Calculated properties

compound & symmetry & case & method & remark & result \\
\hline
monoclinic Sn$_{4}$Cu$_{3}$Ag$_{7}$Pd$_{2}$ & Pm, no. 6 & ε_[001] = -3.6%, uniaxial & GGA-PBEsol & - & mean density of states in a window of roughly ±0.4 eV centred on E$_{F}$ 0.310 states/eV per atom; stress along the uniaxial loading direction (positive for tension) -2.568 GPa \\
tetragonal PbCdZnO$_{3}$ & P4mm, no. 99 & - & LDA (VWN) & - & mean density of states in a window of roughly ±0.4 eV centred on E$_{F}$ 0.066 states/eV per atom \\
monoclinic Ni$_{5}$CoIr$_{2}$Si$_{8}$ & Pm, no. 6 & +3% (001) biaxial strain & GGA-PBE & - & mean density of states in a window of roughly ±0.4 eV centred on E$_{F}$ 0.341 states/eV per atom; energy difference ΔE with respect to the unstrained lattice 19.58 meV/atom; average in-plane normal stress (+ tensile, − compressive) 7.825 GPa \\
orthorhombic CoTiSi & Pnma, no. 62 & ε_[010] = +3%, uniaxial & WC & - & mean density of states in a window of roughly ±0.4 eV centred on E$_{F}$ 0.819 states/eV per atom \\
trigonal Nb$_{2}$ZrHf$_{3}$N$_{6}$ & P3m1, no. 156 & -2% (0001) biaxial strain & GGA-PBE & - & mean density of states in a window of roughly ±0.4 eV centred on E$_{F}$ 0.327 states/eV per atom; energy difference ΔE with respect to the unstrained lattice 13.31 meV/atom; average in-plane normal stress (+ tensile, − compressive) -8.735 GPa \\
tetragonal W$_{4}$VSi$_{10}$ & I4/mmm, no. 139 & - & TPSS & - & mean density of states in a window of roughly ±0.4 eV centred on E$_{F}$ 0.209 states/eV per atom \\
hexagonal Mo$_{2}$WNbS$_{8}$ & P$\bar{6}$m2, no. 187 & - & rVV10 & doubtful & mean density of states in a window of roughly ±0.4 eV centred on E$_{F}$ 0.195 states/eV per atom \\
trigonal Ga$_{3}$Te$_{2}$S & P$\bar{3}$m1, no. 164 & P$\bar{3}$m1 ordering, 33% unlike pairs & WC & - & mean density of states in a window of roughly ±0.4 eV centred on E$_{F}$ 0.408 states/eV per atom \\
trigonal Fe$_{8}$Mo$_{3}$Ti & P3m1, no. 156 & ε_[0001] = -1.5%, uniaxial & GGA-PBE & - & mean density of states in a window of roughly ±0.4 eV centred on E$_{F}$ 1.366 states/eV per atom \\
monoclinic ReW$_{3}$S$_{2}$Se$_{6}$ & Pm, no. 6 & +1% (001) biaxial strain & PBE+D3(BJ) & - & mean density of states in a window of roughly ±0.4 eV centred on E$_{F}$ 0.215 states/eV per atom; energy difference ΔE with respect to the unstrained lattice 2.236 meV/atom; average in-plane normal stress (+ tensile, − compressive) 2.060 GPa \\
rhombohedral Co$_{6}$Zr$_{7}$ & R$\bar{3}$m, no. 166 & in the Nb$_{7}$Co$_{6}$ lattice & GGA-PBE & - & mean density of states in a window of roughly ±0.4 eV centred on E$_{F}$ 0.911 states/eV per atom \\
trigonal W$_{3}$NbSSe$_{7}$ & P3m1, no. 156 & uniaxial ε_[1$\bar{1}$00] = +2%, ε$_{⊥}$ = 0 & PBE+D3(BJ) & - & mean density of states in a window of roughly ±0.4 eV centred on E$_{F}$ 0.213 states/eV per atom; energy difference ΔE with respect to the unstrained lattice 4.289 meV/atom; stress along the uniaxial loading direction (positive for tension) 3.568 GPa \\
BaCuF4 & Cmc21 & - & RPBE & - & mean density of states in a window of roughly ±0.4 eV centred on E$_{F}$ 0.334 states/eV per atom \\
monoclinic MoTa$_{3}$S$_{5}$Se$_{3}$ & Cm, no. 8 & - & GGA-PBE & doubtful & mean density of states in a window of roughly ±0.4 eV centred on E$_{F}$ 0.536 states/eV per atom \\
tetragonal Al$_{2}$BiLa$_{3}$O$_{9}$ & P4/mmm, no. 123 & - & LAK & doubtful & mean density of states in a window of roughly ±0.4 eV centred on E$_{F}$ 0.215 states/eV per atom \\
rhombohedral Fe$_{4}$MgCaO$_{8}$ & R3m, no. 160 & - & GGA-PBE & - & mean density of states in a window of roughly ±0.4 eV centred on E$_{F}$ 0.457 states/eV per atom; spin polarization near the Fermi level -19.02 %; maximum local spin moment 3.483 Bohr magnetons \\